Computed values

Calculations on the gas-phase dissociative ionization e⁻ + Ga(acac) → Ga⁺ + acac + 2 e⁻ (acac: acetylacetonato) with ωB97M-V//ωB97X-D3(BJ) (remark: not checked against measurements) yield a thermochemical threshold energy at 0 K of 10.20 eV.
Calculations on a C atom (bonded to 3 H and Si; C-Si 1.89 Å) of intact adsorbed SiMe4 on bare Rh(111) (coverage 1.01 per nm²) with r2SCAN ΔSCF on r2SCAN+rVV10 geometries (remark: its lab check passed, but had no case like this) yield a core-level C 1s binding energy (from the Fermi level, calibrated to one measured line) of 283.30 eV.
With r2SCAN+rVV10, we obtain for the reaction Mo(CO)6 → Mo(CO)5* + CO on methylated amorphous SiO₂ with 2.8 Si-CH₃/nm² and 1.4 OH/nm² (model of SiOCH) (1.45 nm² of surface per supercell) (remark: this method missed its lab check on barriers; one patch of a glass that a learned potential made; the slab may have a lower form) an activation barrier (from the adsorbed state) of 1.38 eV and a transition-state energy (relative to the separated reactants) of 0.78 eV.
With DFT-r2SCAN, we obtain for an O atom (bonded to 1 In, 1 Ga and 1 Zn at 1.86 to 2.10 Å) in low-density amorphous structure of InGaZnO₄ at 5.53 grams per cubic centimetre (quenched, defect-free, sample ID 8) (remark: such values missed their lab check; a learned potential made the glass) a quadrupole coupling C_Q of ¹⁷O of 4.34 MHz and a field-gradient asymmetry η of 0.02.
With r2SCAN+rVV10, we obtain for cubic rocksalt (B1) AlN with calcium and hafnium substituting 12.5% and 12.5% of the cations, respectively (no applied stress, one SQS realization with cell contents Al₃₆Ca₆Hf₆N₄₈) a mean Bader charge of Al of 2.52 e, a mean Bader charge of Hf of 2.40 e, a mean Bader charge of Ca of 1.38 e and a mean Bader charge of N of -2.36 e.
Calculations on HfCl4 adsorbed on a full inhibitor layer of (dimethylamino)trimethylsilane (bound by SiMe3(NMe2) → SiC3H9* + C2H6N*; 0.8 per nm²) on bare amorphous HfO2 (1.19 nm² cell) with transition-state theory on r2SCAN+rVV10 (remark: not checked against measurements; one patch of a glass that a learned potential made; with estimated vibrations) yield a Arrhenius activation energy of molecular desorption (250 °C) of 2.96 eV, a log10 of the prefactor of molecular desorption in s⁻¹ (250 °C) of 17.1, a log10 of the rate constant of molecular desorption in s⁻¹ (150 °C) of -18.2, a log10 of the rate constant of molecular desorption in s⁻¹ (250 °C) of -11.4 and a log10 of the rate constant of molecular desorption in s⁻¹ (350 °C) of -6.9.
Calculations on the reaction CHCC* → CH* + C2* on Mo(321) with harmonic transition-state theory on RPBE//rev-vdW-DF2 yield a log10 of the forward rate constant in s⁻¹ (200 °C) of 3.4, a log10 of the forward rate constant in s⁻¹ (300 °C) of 5.0, a log10 of the forward rate constant in s⁻¹ (400 °C) of 6.2 and a log10 of the backward rate constant in s⁻¹ (300 °C, per site at unit coverages) of 3.2.
With DFT-r2SCAN, we obtain for Ga-substituted Si₃Ge (P-4m2, 1.04% of Si atoms replaced, dopant density 3.8×10²⁰ cm⁻³) (ordered alloy, periodic array of neutral dopants, site beside 2 Si and 2 Ge, at the undoped r2SCAN lattice, site symmetry mm2, no spin-orbit coupling) (remark: not checked against measurements; another form is close in energy, and other methods may prefer it) an energy of the conduction valley at 0.33 of the way from Γ to Z relative to the band edge (undoped host) of 0.189 eV and a change on doping in the energy of the conduction valley at 0.33 of the way from Γ to Z relative to the band edge of 0.000 eV.